1. Im-3m V(100) on I4/mmm Sr2TiO4(001): r2SCAN+rVV10 shortest film–substrate distance 1.91 Å, interfacial dipole 2.48 eV
2. C49 ZrSi2(010) grown on monoclinic V2O5(001): r2SCAN+rVV10 shortest film–substrate distance 1.72 Å, interfacial dipole -3.76 eV
3. cementite-type Cr3C(010) grown on SnSe(010) [Cmcm]: r2SCAN+rVV10 shortest film–substrate distance 2.41 Å, interfacial dipole 1.07 eV
4. hcp Tl(10-10) grown on hexagonal WSe2(0001): r2SCAN+rVV10 shortest film–substrate distance 3.24 Å, interfacial dipole -0.414 eV